With r2SCAN on HSE06 geometries, we obtain for Mn on Ga's site next to Sc on Ga's site in wurtzite GaN (space group P63mc) (charge 0, spin 2, about Cs symmetry, nucleus: Ga with 4 N at 1.94 to 1.95 Å, 3.28 Å from the atom with the most spin, mean of 2 alike) (remark: the isotropic part lacks core polarization; in a test radical the isotropic part was over 25% off the all-electron value) an isotropic hf interaction constant a of ⁶⁹Ga of 14.5 MHz and a ⁶⁹Ga anisotropic hyperfine parameter b (A∥ = a + 2b) of 0.73 MHz.